Computed values

Ruddlesden-Popper Ba2ZrO4 (I4/mmm) by DFT-PBEsol (remark: doubtful) => mean distance from the Zr site to its 6 nearest neighbours 2.092 Å
VZrS4 (P2/m, No. 10) by PBE+D3(BJ) => mean distance from the Zr site to its 6 nearest neighbours 2.525 Å
ZrSnS4 (C2/m, No. 12) by PBE+D3(BJ) => mean distance from the Zr site to its 6 nearest neighbours 2.574 Å
ZrSnSe4 (P2/m, No. 10) by PBE+D3(BJ) => mean distance from the Zr site to its 6 nearest neighbours 2.700 Å
MoZr2Se6 (C2/m) by rVV10 (remark: not the ground state) => mean distance from the Zr site to its 6 nearest neighbours 2.708 Å
ZrSi3O8 (P2/m, No. 10) by DFT-PBEsol => mean distance from the Zr site to its 6 nearest neighbours 2.052 Å
HfZrN2 (C2/m, No. 12) by DFT-r2SCAN => mean distance from the Zr site to its 6 nearest neighbours 2.301 Å
Zr2CN (C2/m, No. 12) by DFT-r2SCAN => mean distance from the Zr site to its 6 nearest neighbours 2.326 Å
Zr6C5N (C2/m) by DFT (LDA) => mean distance from the Zr site to its 6 nearest neighbours 2.312 Å
CrZrCN (Cm) by DFT-PBEsol => mean distance from the Zr site to its 6 nearest neighbours 2.247 Å
ZrPtS2Se2 (P2/m, No. 10) by PBE+D3(BJ) => mean distance from the Zr site to its 6 nearest neighbours 2.598 Å
ZrSSe (C2/m, No. 12) by PBE+D3(BJ) => mean distance from the Zr site to its 6 nearest neighbours 2.621 Å
ZrTa2W2Cr (C2/m, No. 12) by DFT-PBEsol => mean distance from the Zr site to its 6 nearest neighbours 2.651 Å
HfZrSe4 (Pc, No. 7) by DFT-PBEsol => mean distance from the Zr site to its 6 nearest neighbours 2.716 Å